Within rev-vdW-DF2, the band of the Si-O stretch of OH bonded to Si (mixed with the bend of OH bonded to Si; motion of the slab's own bonds; the lower in wavenumber of 2 such; one mode per cell) at the reacting site after the step O-HfCl3* + H2O2 → O-HfCl2(OOH)* + HCl (earlier: HfCl4 binds at O-H and loses Cl as HCl) on hydroxylated (101) face of α-cristobalite SiO2 with 4.9 OH nm⁻² present as single silanols (computational cell 1.6 nm² in area) (remark: the product may have lower forms) is found to have a d_avg of the bonds involved in the stretching mode of 1.642 angstrom.